We ran HSE06 on r2SCAN+rVV10 geometries on a freestanding ZrO2 membrane with (001) faces and 6 cation layers, derived from the polar oIII polymorph (Pca2_1) ([001] polar axis, two-sided HCl adsorption, 1 per side per 27 Å² cell, sides defined by the as-cut polarization) (remark: not checked against measurements; the film left that phase as it relaxed, and what it became depends on the search; sensitive to the arrangement of H) and found that its vacuum level of the positively polarized surface relative to the negatively polarized surface is 0.87 eV.
We ran LDA on r2SCAN+rVV10 geometries on a free-standing (011) film of 8 cation layers cut from polar orthorhombic (Pca21) Hf0.5Zr0.5O2 (polar axis c, Hf and Zr in alternate planes, 1×2 cell, with 1 × (OH⁻ added on the positive face and H⁺ added on the negative face) per 75 Å² cell) (remark: not checked against measurements; sensitive to the arrangement of H) and found that its vacuum level of the positively polarized surface relative to the negatively polarized surface is -0.13 eV.
When a free-standing (111) film of 5 cation layers cut from polar orthorhombic (Pca21) HfO2 (polar axis c, with 1 × (3 O replaced by 2 N) on each face per 45 Å² cell) is calculated with LDA on r2SCAN+rVV10 geometries (remark: not checked against measurements), the vacuum level of the positively polarized surface relative to the negatively polarized surface is -1.34 eV.